First-principles data

formula	symmetry	method	electronic part of the relative permittivity (ε_el)	frequency of the softest optical mode at the Brillouin-zone center [cm-1]	highest Γ-point phonon frequency including LO–TO splitting [cm-1]
tetragonal Rb2GeCl2F4	I4/mmm	DFT-r2SCAN	2.28	-40	617